Simulation summary

scandium molybdenum carbide (Sc$_{5}$Mo$_{2}$C$_{7}$) [No. 71] by r²SCAN -> net magnetization 0.0 μ_B/atom
copper sulfide (CuS$_{2}$) [No. 58] by r2SCAN+rVV10 -> net magnetization 0.0 μ_B/atom
L12 AgAu3 [Pm-3m] by r2SCAN+rVV10 -> net magnetization 0.0 μ_B/atom
Pd-In compound Pd$_{5}$In$_{2}$ [No. 72] by r²SCAN -> net magnetization 0.0 μ_B/atom
zirconium aluminum nitride (Zr$_{2}$AlN) [No. 194] by r²SCAN -> net magnetization 0.0 μ_B/atom
Ca$_{2}$ZnSe$_{2}$S [No. 36] by HSE -> net magnetization 0.0 μ_B/atom
gallium telluride (Ga$_{2}$Te$_{5}$) [No. 12] by rev-vdW-DF2 -> net magnetization 0.0 μ_B/atom
PbMn7O12 [Im-3] by r²SCAN -> net magnetization 1.4 μ_B/atom
Er4Pb2C [I4/mmm] by r²SCAN (remark: 4f moments left out) -> net magnetization 0.0 μ_B/atom
Sc2CS [R-3m] by r²SCAN -> net magnetization 0.0 μ_B/atom
half-Heusler LiMgBi [No. 216] by r²SCAN -> net magnetization 0.0 μ_B/atom
Mn2(PO4)F [C2/c] by r2SCAN+U -> net magnetization 0.0 μ_B/atom
ordered ZnTe$_{0.8}$Se$_{0.2}$ [No. 156] by r2SCAN+rVV10 -> net magnetization 0.0 μ_B/atom
Si2BAs [I-42d] by r²SCAN -> net magnetization 0.0 μ_B/atom
calcium praseodymium silicide (Ca$_{3}$Pr$_{3}$Si$_{4}$) [No. 38] by r²SCAN (remark: 4f moments left out) -> net magnetization 0.0 μ_B/atom
Zn2AlO2N [Cmc21] by HSEsol -> net magnetization 0.0 μ_B/atom
Pr5GeSi2 [I4/mcm] by r²SCAN (remark: 4f moments left out) -> net magnetization 0.1 μ_B/atom
Fe7Al3 [R-3m] by r2SCAN+rVV10 -> net magnetization 1.7 μ_B/atom
calcium aluminum oxide (CaAl$_{2}$O$_{4}$) [No. 14] by HSEsol -> net magnetization 0.0 μ_B/atom
1T-MoS$_{2}$ by vdW-DF3-opt2 -> net magnetization 0.0 μ_B/atom
lithium barium tin telluride (Li$_{2}$BaSnTe$_{4}$) [No. 121] by DFT-LDA -> net magnetization 0.0 μ_B/atom
orthorhombic ZnSnN$_{2}$ [No. 33] by r²SCAN -> net magnetization 0.0 μ_B/atom
InAl11O17 [P63/mmc] by HSE -> net magnetization 0.0 μ_B/atom
lanthanum zinc oxide (La$_{2}$ZnO$_{4}$) [No. 62] by HSE -> net magnetization 0.0 μ_B/atom